{"formula": "gaseous InH2(OSiMe3)", "case": "name: dihydrido(trimethylsiloxo)indium", "xc": "binary-encounter-Bethe (BEB) theory on G0W0 levels//ωB97X-D3(BJ)", "remark": "not checked against measurements", "total electron-impact ionization cross section at 12 eV [Å²]": 0.596, "total electron-impact ionization cross section at 15 eV [Å²]": 2.75, "total electron-impact ionization cross section at 20 eV [Å²]": 7.40, "total electron-impact ionization cross section at 30 eV [Å²]": 13.7, "total electron-impact ionization cross section at 50 eV [Å²]": 18.9, "total electron-impact ionization cross section at 70 eV [Å²]": 19.9}
{"formula": "gaseous TaCl5(NHMe2)", "case": "name: pentachloro(dimethylamine)tantalum", "xc": "binary-encounter-Bethe (BEB) theory on G0W0 levels//ωB97X-D3(BJ)", "remark": "not checked against measurements", "total electron-impact ionization cross section at 12 eV [Å²]": 0.608, "total electron-impact ionization cross section at 15 eV [Å²]": 4.26, "total electron-impact ionization cross section at 20 eV [Å²]": 11.6, "total electron-impact ionization cross section at 30 eV [Å²]": 21.4, "total electron-impact ionization cross section at 50 eV [Å²]": 29.1, "total electron-impact ionization cross section at 70 eV [Å²]": 30.4}
{"formula": "gaseous HfCl(OMe)3", "case": "name: chlorotrimethoxohafnium", "xc": "binary-encounter-Bethe (BEB) theory on G0W0 levels//ωB97X-D3(BJ)", "remark": "not checked against measurements", "total electron-impact ionization cross section at 12 eV [Å²]": 0.622, "total electron-impact ionization cross section at 15 eV [Å²]": 2.93, "total electron-impact ionization cross section at 20 eV [Å²]": 7.71, "total electron-impact ionization cross section at 30 eV [Å²]": 14.6, "total electron-impact ionization cross section at 50 eV [Å²]": 20.6, "total electron-impact ionization cross section at 70 eV [Å²]": 22.2}
{"formula": "gaseous AlFBr2", "case": "name: dibromofluoroaluminium", "xc": "binary-encounter-Bethe (BEB) theory on G0W0 levels//ωB97X-D3(BJ)", "remark": "not checked against measurements", "total electron-impact ionization cross section at 12 eV [Å²]": 0.131, "total electron-impact ionization cross section at 15 eV [Å²]": 1.76, "total electron-impact ionization cross section at 20 eV [Å²]": 4.64, "total electron-impact ionization cross section at 30 eV [Å²]": 8.32, "total electron-impact ionization cross section at 50 eV [Å²]": 11.0, "total electron-impact ionization cross section at 70 eV [Å²]": 11.4}
{"formula": "gaseous [NbCl5]2", "case": "name: niobium pentachloride dimer", "xc": "binary-encounter-Bethe (BEB) theory on Hartree-Fock orbitals with an ωB97M-V threshold", "remark": "not checked against measurements", "total electron-impact ionization cross section at 12 eV [Å²]": 0.466}
{"formula": "gaseous CCl3Br", "case": "name: bromotrichloromethane", "xc": "binary-encounter-Bethe (BEB) theory on G0W0 levels//ωB97X-D3(BJ)", "remark": "not checked against measurements", "total electron-impact ionization cross section at 12 eV [Å²]": 0.263, "total electron-impact ionization cross section at 15 eV [Å²]": 2.35, "total electron-impact ionization cross section at 20 eV [Å²]": 6.13, "total electron-impact ionization cross section at 30 eV [Å²]": 11.3, "total electron-impact ionization cross section at 50 eV [Å²]": 15.3, "total electron-impact ionization cross section at 70 eV [Å²]": 15.9}
{"formula": "gaseous CHF=CF", "case": "name: 1,2-difluorovinyl radical", "xc": "binary-encounter-Bethe (BEB) theory on G0W0 levels//ωB97X-D3(BJ)", "remark": "not checked against measurements", "total electron-impact ionization cross section at 12 eV [Å²]": 0.119, "total electron-impact ionization cross section at 15 eV [Å²]": 0.468, "total electron-impact ionization cross section at 20 eV [Å²]": 1.30, "total electron-impact ionization cross section at 30 eV [Å²]": 3.17, "total electron-impact ionization cross section at 50 eV [Å²]": 5.15, "total electron-impact ionization cross section at 70 eV [Å²]": 5.90}
{"formula": "gaseous Y(OAc)3", "case": "name: tris(acetato)yttrium", "xc": "binary-encounter-Bethe (BEB) theory on G0W0 levels//ωB97X-D3(BJ)", "remark": "not checked against measurements", "total electron-impact ionization cross section at 12 eV [Å²]": 0.317, "total electron-impact ionization cross section at 15 eV [Å²]": 2.26, "total electron-impact ionization cross section at 20 eV [Å²]": 7.48, "total electron-impact ionization cross section at 30 eV [Å²]": 15.9, "total electron-impact ionization cross section at 50 eV [Å²]": 24.0, "total electron-impact ionization cross section at 70 eV [Å²]": 26.6}
{"formula": "gaseous AlF3(py)", "case": "name: trifluoro(pyridine)aluminium", "xc": "binary-encounter-Bethe (BEB) theory on G0W0 levels//ωB97X-D3(BJ)", "remark": "not checked against measurements", "total electron-impact ionization cross section at 12 eV [Å²]": 0.0988, "total electron-impact ionization cross section at 15 eV [Å²]": 0.949, "total electron-impact ionization cross section at 20 eV [Å²]": 4.18, "total electron-impact ionization cross section at 30 eV [Å²]": 9.83, "total electron-impact ionization cross section at 50 eV [Å²]": 15.4, "total electron-impact ionization cross section at 70 eV [Å²]": 17.2}
{"formula": "gaseous IO2", "case": "name: iodine dioxide", "xc": "binary-encounter-Bethe (BEB) theory on Hartree-Fock orbitals with an ωB97M-V threshold", "remark": "not checked against measurements; its ionization threshold is unsure", "total electron-impact ionization cross section at 12 eV [Å²]": 0.165, "total electron-impact ionization cross section at 15 eV [Å²]": 0.646}
{"formula": "gaseous AcOEt", "case": "name: ethyl acetate", "xc": "binary-encounter-Bethe (BEB) theory on G0W0 levels//ωB97X-D3(BJ)", "remark": "not checked against measurements", "total electron-impact ionization cross section at 12 eV [Å²]": 0.143, "total electron-impact ionization cross section at 15 eV [Å²]": 0.979, "total electron-impact ionization cross section at 20 eV [Å²]": 3.70, "total electron-impact ionization cross section at 30 eV [Å²]": 8.17, "total electron-impact ionization cross section at 50 eV [Å²]": 12.3, "total electron-impact ionization cross section at 70 eV [Å²]": 13.4}
{"formula": "gaseous CF2Br2", "case": "name: dibromodifluoromethane", "xc": "binary-encounter-Bethe (BEB) theory on G0W0 levels//ωB97X-D3(BJ)", "remark": "not checked against measurements", "total electron-impact ionization cross section at 12 eV [Å²]": 0.185, "total electron-impact ionization cross section at 15 eV [Å²]": 1.59, "total electron-impact ionization cross section at 20 eV [Å²]": 3.98, "total electron-impact ionization cross section at 30 eV [Å²]": 7.58, "total electron-impact ionization cross section at 50 eV [Å²]": 10.7, "total electron-impact ionization cross section at 70 eV [Å²]": 11.5}